SrCa₂Pd₂ in P4/mbm, V_Sr⁰, 30-atom cell
functional: r²SCAN+D3(BJ)
near-Fermi-level density of states (DOS, window half-width ≈ 0.4 eV): 0.432 states/eV per atom

TiBi₄ in C2/c, Zr_Ti, 1 in 6
functional: r2SCAN
near-Fermi-level density of states (DOS, window half-width ≈ 0.4 eV): 0.722 states/eV per atom

Ca₃Ag₃Ga in P-1
functional: TM
near-Fermi-level density of states (DOS, window half-width ≈ 0.4 eV): 0.584 states/eV per atom

Ag₂ZnGeTe₄ in I-42m, Bi_Te, 1 in 16
functional: optPBE-vdW
near-Fermi-level density of states (DOS, window half-width ≈ 0.4 eV): 0.270 states/eV per atom

Sc₃Pd₂Zn₇ in C2/m, Sc_Zn⁰ (site 2 of 3), 36-atom cell
functional: HSEsol
near-Fermi-level density of states (DOS, window half-width ≈ 0.4 eV): 0.526 states/eV per atom

Ca₃La₅ in P4/mmm, V_La⁰ (site 1 of 3), 32-atom cell
functional: MS-PBEl
near-Fermi-level density of states (DOS, window half-width ≈ 0.4 eV): 1.366 states/eV per atom

Hf3NbN4 in C2/c
functional: PBEsol
near-Fermi-level density of states (DOS, window half-width ≈ 0.4 eV): 0.310 states/eV per atom

TiPt2SSe5 in P3m1, Sb substituting for S, 1 in 4
functional: HSE06+D3(BJ)
near-Fermi-level density of states (DOS, window half-width ≈ 0.4 eV): 0.191 states/eV per atom

ZrTiAs₂Te₂ in Imm2, As_Ti⁰, 30-atom cell
functional: OFR2
near-Fermi-level density of states (DOS, window half-width ≈ 0.4 eV): 0.336 states/eV per atom

Ru₈Ge in C2/m
functional: r2SCAN
near-Fermi-level density of states (DOS, window half-width ≈ 0.4 eV): 0.878 states/eV per atom

YHfGe in P4/nmm, Zr_Hf, 1 in 8
functional: optB88-vdW
near-Fermi-level density of states (DOS, window half-width ≈ 0.4 eV): 0.783 states/eV per atom

Cu₂SnTe₃ in Cm, Cd_Cu, 1 in 10
functional: r2SCAN
near-Fermi-level density of states (DOS, window half-width ≈ 0.4 eV): 0.299 states/eV per atom

NbPd₃Zn₂ in P4/mmm, Ti_Nb, 1 in 4
functional: HISS
near-Fermi-level density of states (DOS, window half-width ≈ 0.4 eV): 0.310 states/eV per atom

Ti₂TaMoAl₈ in Pm
functional: LDA
near-Fermi-level density of states (DOS, window half-width ≈ 0.4 eV): 0.554 states/eV per atom

Ta₂Se in P4/nmm
functional: SCAN+rVV10
near-Fermi-level density of states (DOS, window half-width ≈ 0.4 eV): 0.547 states/eV per atom

CoAgAl2 in P-3m1, In substituting for Al, 1 in 18
functional: r2SCAN
near-Fermi-level density of states (DOS, window half-width ≈ 0.4 eV): 0.349 states/eV per atom
spin polarisation near the Fermi level: -21.41 %
net spin magnetisation per cell: 10.14 Bohr magnetons
highest spin magnetic moment among all atomic sites: 1.342 Bohr magnetons

Ba₃Fe₂InO₉ in P-3m1
functional: HSE06
near-Fermi-level density of states (DOS, window half-width ≈ 0.4 eV): 0.099 states/eV per atom
spin polarisation near the Fermi level: 94.32 %
highest spin magnetic moment among all atomic sites: 3.427 Bohr magnetons

Nb₅Se₄ in I4/m, Ce_Nb (12-fold site), 1 in 15
functional: PBEsol+U+SOC
near-Fermi-level density of states (DOS, window half-width ≈ 0.4 eV): 0.669 states/eV per atom

Sc₂Ti₂Ni₇Pd₅ in I-42m
functional: r2SCAN
near-Fermi-level density of states (DOS, window half-width ≈ 0.4 eV): 0.727 states/eV per atom
energy of mixing ΔE_mix (reference states: ScTiPd₆ and ScTiNi₆, both in space group P4/mmm): 48.37 meV/atom

Zr₂InS₄ in P2/m, V_Zr⁰ (site 1 of 2), 28-atom cell
functional: HSE06
near-Fermi-level density of states (DOS, window half-width ≈ 0.4 eV): 0.006 states/eV per atom

Ba₂MnO₄ in I4/mmm, Pb_Ba, 1 in 10
functional: HSE06
remark: not the ground state
near-Fermi-level density of states (DOS, window half-width ≈ 0.4 eV): 0.068 states/eV per atom
spin polarisation near the Fermi level: 19.71 %
net spin magnetisation per cell: 15 Bohr magnetons
highest spin magnetic moment among all atomic sites: 2.731 Bohr magnetons

Sr2CoCuP2 in P-6m2, neutral P-on-Cu antisite, 24-atom cell
functional: TM
near-Fermi-level density of states (DOS, window half-width ≈ 0.4 eV): 0.519 states/eV per atom
spin polarisation near the Fermi level: -38.09 %
highest spin magnetic moment among all atomic sites: 0.986 Bohr magnetons

RhPtGa₄ in P4/mmm, Pb_Ga, 1 in 16
functional: LDA
near-Fermi-level density of states (DOS, window half-width ≈ 0.4 eV): 0.465 states/eV per atom

Fe4PtPd2Ni3 in P4mm, Co substituting for Fe (site 4 of 4), 25% Co
functional: PBEsol
near-Fermi-level density of states (DOS, window half-width ≈ 0.4 eV): 0.975 states/eV per atom
spin polarisation near the Fermi level: -49.13 %
net spin magnetisation per cell: 12.8 Bohr magnetons
highest spin magnetic moment among all atomic sites: 2.813 Bohr magnetons